Calculated properties

## eta-AuSn4(010) surface (Ccce), 17.6 Å film
HSEsol results
theoretical bandgap energy: 0.0 eV

## Ca2CdSbBi (Cmc2_1), neutral antimony antisite on the cadmium site, 30-atom cell
r2SCAN results
average nearest-neighbor outward relaxation at the defect site: 0.212 angstrom
greatest distance moved by any host atom: 0.489 angstrom

## Sr2GeO4 (P2_1/c), tin substitutional on germanium, 1 in 4
r2SCAN results
substitutional energy: 1.8 eV

## Pb2HfTiO6 (Cm), neutral oxygen monovacancy (site 2 of 4), 30-atom cell
PBEsol0 results
remark: doubtful
theoretical largest E_g near the Fermi energy: 2.217 eV

## RhSn4(110) surface (I4_1/acd), 8.9 Å film
r2SCAN+D3(BJ)-ATM results
work function Φ: 4.3 eV

## orthorhombic MgSiN2, manganese substitutional on silicon, 1 in 8
DSH results
theoretical largest E_g near the Fermi energy: 3.267 eV
theoretical HOMO-LUMO energy gap ΔE_HL: 3.267 eV
total magnetic moment per cell: 3 Bohr magnetons
largest atomic spin magnetic moment: 3.086 Bohr magnetons
measured: undoped MgSiN2 (Pna21): band gap 5.6 eV (X-ray emission and absorption)

## YInI6, sheet
PBEsol results
E_vac − E_CBM: 4.6 eV

## BaCuPS4 (I-4)
HSE06 results
ΔH_f: -1.0 eV per atom

## Ba2PtAuAl4 (Amm2), (010) surface, 10.7 Å film
r2SCAN+SOC results
DOS near E_F (about ±0.2 eV): 0.530 states/eV per atom

## Bi2Fe4O9 (Pbam), magnesium substitutional on bismuth, 1 in 4
r2SCAN+rVV10 results
remark: not the ground state
total magnetic moment per cell: 39 Bohr magnetons
largest atomic spin magnetic moment: 4.033 Bohr magnetons

## Ti3Mo2Zn, (101) film, about 9 Å thick ({310} on the underlying cubic axes), with Zr for the outermost Ti
PBEsol results
DOS near E_F (about ±0.2 eV): 1.104 states/eV per atom

## VB2, (10-11) film, about 8 Å thick, with Hf for the outermost V
mBEEF results
work function Φ: 3.8 eV

## MgMnGe(100) surface (P4/nmm), 3.8 Å film
r2SCAN results
magnetic moment: 1.2 μ_B/atom

## Ge7Si4C3 (R3m), neutral silicon monovacancy (site 2 of 4), 42-atom cell
HSE06 results
DOS near E_F (about ±0.4 eV): 0.119 states/eV per atom

## Ba2In5Ga3 (P-4m2), neutral gallium interstitial, 30-atom cell, from the pure elements
r2SCAN+SOC results
remark: doubtful: it includes the strain energy of another functional's geometry
formation energy: 1.6 eV

## Cs2ZnPo2 (C2/c), aluminum substitutional on zinc, 1 in 6
HISS results
theoretical largest E_g near the Fermi energy: 2.023 eV
theoretical HOMO-LUMO energy gap ΔE_HL: 0.000 eV

## In2Al3P3As2(010) surface (Cm), 8.1 Å film
HSE06 results
E_vac − E_VBM: 5.9 eV

## fergusonite YNbO4 (C2/c), Ni substituting for Nb, 1 in 4
BEEF-vdW results
remark: doubtful: it includes the strain energy of another functional's geometry
substitutional energy: 10.4 eV

## Ni3AuInBi (P3m1), neutral nickel monovacancy (next to 2 Au, 3 Bi, 3 In and 6 Ni), 36-atom cell, from the pure elements
PET-OMat-S (machine-learned potential) results
formation energy: -0.5 eV

## Sr4MgZn3 (I4/mmm)
r2SCAN results
length of lattice vector a: 7.917 angstrom
unit-cell parameter c: 15.79 angstrom
density: 3.832 g/cm3
average nearest-neighbor distance ⟨d_NN⟩: 3.390 angstrom
average distance between Sr and its 14 nearest neighbours: 3.654 angstrom

## In4GaAs4Sb (Cm), neutral As vacancy (site 2 of 4), 30-atom cell
r2SCAN results
average nearest-neighbor outward relaxation at the defect site: -0.192 angstrom
greatest distance moved by any host atom: 0.753 angstrom

## enargite-type Cu3PS4, tellurium substitutional on sulfur (site 1 of 3), 1 in 16
SevenNet-l3i5+D3(BJ) (machine-learned potential) results
substitutional energy: 1.1 eV

## Ca3Cu4 (R-3), neutral nitrogen interstitial, 28-atom cell, Cu-rich
rev-vdW-DF2 results
remark: doubtful: it includes the strain energy of another functional's geometry
formation energy: -0.6 eV

## MgCd2ZnS4 (I-4), neutral Zn-on-Mg antisite, 32-atom cell, from the pure elements
r2SCAN results
formation energy: 1.4 eV

## Ru2Co3, (100) film, about 11 Å thick ({211} on the underlying cubic axes), with Cu for the outermost Ru
HSE06 results
DOS near E_F (about ±0.2 eV): 0.388 states/eV per atom
spin polarisation near the Fermi level: -32.48 %
largest atomic spin magnetic moment: 2.285 Bohr magnetons

## ScRuIn, (10-10) film, about 11 Å thick (on the ordered crystal's own axes)
HSE03 results
theoretical bandgap energy: 0.0 eV

## TiMo3Se6Te2 (Imm2), P substituting for Se (next to 3 Mo), 1 in 12
HSE06+D3(BJ) results
DOS near E_F (about ±0.4 eV): 0.302 states/eV per atom

## Ba2ZnSi3 (Fmmm), neutral Si vacancy (site 2 of 2), 24-atom cell, from the pure elements
PBEsol results
formation energy: 2.0 eV

## Ti2Pd2Sn (R-3m), (10-11) surface, 11.1 Å film
r2SCAN results
theoretical bandgap energy: 0.0 eV

## CoRh3Te4Br4 (R3m)
r2SCAN+rVV10 results
B_0: 34 GPa

## Cs2UO4(100) surface (I4/mmm), 10.9 Å film
HSE06 results
γ_surf: 0.4 J m-2

## SrCa2Ir (Cmcm)
SOGGA11 results
DOS near E_F (about ±0.4 eV): 0.536 states/eV per atom